Simulation summary

LDA gives a sheet of Y2CBr2 (R-3m) (1 layer) an ionization potential of 5.89 eV.

SG4 predicts that the orthorhombic SnCa2O4 (100) surface (No. 55) (11.5-Å-thick slab) has a conduction band minimum below the vacuum level of 3.50 eV.

r2SCAN+SOC predicts that a neutral Zr antisite on the Ta site (Zr_Ta) in tetragonal Ir2TaZr (No. 123) (32-atom supercell, referenced to the pure elements) (remark: doubtful: it includes the strain energy of another functional's geometry) has a formation energy of -0.23 eV.

PBEsol predicts that the tetragonal MoTaN (110) surface (No. 129) (8.7-Å-thick slab) has an E_vac − EF of 3.87 eV.

r2SCAN gives S incorporated on the As sublattice (S_As) (site 1 of 3) in triclinic AlGa2In3As6 (No. 1) (site fraction 1/18) a computed largest Eg near the Fermi energy of 0.510 eV and a computed HOMO-LUMO energy gap ΔEHL of 0.000 eV.

mBEEF gives a neutral Te vacancy (V_Te) in cubic CsTe2O6 (No. 227) (36-atom supercell, referenced to the pure elements) (remark: doubtful: it includes the strain energy of another functional's geometry) a formation energy of 8.56 eV.

r2SCAN predicts that monoclinic Ta2AlLaO8 (No. 3) (remark: doubtful) has an orientationally averaged effective hole mass (harmonic average) of 2.456 m0.

r2SCAN+SOC predicts that Zr incorporated on the Hf sublattice (Zr_Hf) in tetragonal Ti4HfC2N3 (No. 107) (site fraction 1/5) has an electronic DOS in a window of about ±0.4 eV centered on the Fermi energy of 0.312 states/eV per atom.

HISS gives rhombohedral MoTiC (No. 160) an electronic DOS in a window of about ±0.2 eV centered on the Fermi energy of 0.464 states/eV per atom and a mean Fermi speed of 2.889 10⁵ m/s.

PET-OMat-S (machine-learned potential) predicts that orthorhombic Ga6VTi5 (No. 71) has a bulk modulus B of 118 GPa.

r2SCAN+rVV10 gives Pb incorporated on the Se sublattice (Pb_Se) (site 2 of 2) in ε-GaSe (site fraction 1/16) (remark: doubtful) a substitution energy E_sub of 2.93 eV.

PET-OMAD-S (machine-learned potential) predicts that a neutral H interstitial in PbSnSTe (P-1) (32-atom cell, from the pure elements) has a formation energy of 0.77 eV.